* aluminum nitride AlN, gallium–vacancy complex (Ga_Al–V_Al), charge -2, spin 1/2, about Cs symmetry, nucleus: Ga with 4 N at 1.91 to 1.95 Å, part of the defect, 1.92 Å from the atom with the most spin: r²SCAN on HSE06 geometries C_Q(⁶⁹Ga) -15.2 MHz, Voronoi atomic spin population ρ -0.004 electrons
* 4H-SiC (space group P63mc), Ga on Si's site next to Mg on Si's site, 4H polytype, charge 0, spin 3/2, on the hexagonal site of Si and the quasi-cubic site of Si, about Cs symmetry, nucleus: Ga with 4 C at 1.99 Å, part of the defect, 1.99 Å from the atom with the most spin: HSE06 C_Q(⁶⁹Ga) 9.77 MHz, quadrupole asymmetry parameter 0.13, Voronoi atomic spin population ρ 0.008 electrons, integrated s spin density inside the atomic PAW sphere -0.005 electrons, net p-electron spin within the atom's projector augmented-wave sphere 0.004 electrons, d-projected spin magnetization within the atom's PAW sphere 0.014 electrons
* wurtzite GaN (space group P63mc), Ca on Ga's site next to Fe on Ga's site, charge -1, spin 5/2, about Cs symmetry, nucleus: Ga with 4 N at 1.95 to 1.96 Å, 3.16 Å from the atom with the most spin: r²SCAN on HSE06 geometries C_Q(⁶⁹Ga) 1.51 MHz, Voronoi atomic spin population ρ 0.009 electrons
* low quartz (SiO2), gallium–germanium complex (Ga_Si–Ge_Si), charge 0, spin 1/2, about C1 symmetry, nucleus: Ga with 4 O at 1.75 to 2.01 Å, part of the defect, 2.01 Å from the atom with the most spin: HSE06 (remark: HSE06, which gave the structure, may spread the hole too far) C_Q(⁶⁹Ga) 67.4 MHz, quadrupole asymmetry parameter 0.14, Voronoi atomic spin population ρ -0.008 electrons, integrated s spin density inside the atomic PAW sphere -0.003 electrons, net p-electron spin within the atom's projector augmented-wave sphere -0.008 electrons, d-projected spin magnetization within the atom's PAW sphere -0.001 electrons
* beta-Ga2O3, calcium dopant on a gallium site (Ca_Ga), charge 0, spin 1/2, on the Ga site with 6 O at a mean 2.00 Å, about C1 symmetry, nucleus: Ga with 4 O at 1.81 to 1.91 Å, 1.91 Å from the atom with the most spin: PBEsol on HSE06 geometries C_Q(⁶⁹Ga) 28.2 MHz, Voronoi atomic spin population ρ -0.003 electrons
* rutile SnO2 (space group P42/mnm), Ga on Sn's site next to N on O's site, charge -1, spin 1/2, about C2v symmetry, nucleus: Ga with 5 O at 1.98 to 2.04 Å and 1 N at 2.03 Å, part of the defect, 2.03 Å from the atom with the most spin: PBEsol on HSE06 geometries (remark: the sign means little, as η is near 1) C_Q(⁶⁹Ga) 16.7 MHz
* alpha-Al2O3, gallium–nitrogen complex (Ga_Al–N_O), charge 0, spin 1/2, about C1 symmetry, nucleus: Ga with 1 N at 1.89 Å and 5 O at 1.90 to 2.09 Å, part of the defect, 1.89 Å from the atom with the most spin: HSE06 C_Q(⁶⁹Ga) -24.4 MHz, quadrupole asymmetry parameter 0.62, Voronoi atomic spin population ρ 0.003 electrons, integrated s spin density inside the atomic PAW sphere -0.005 electrons, net p-electron spin within the atom's projector augmented-wave sphere -0.004 electrons, d-projected spin magnetization within the atom's PAW sphere 0.007 electrons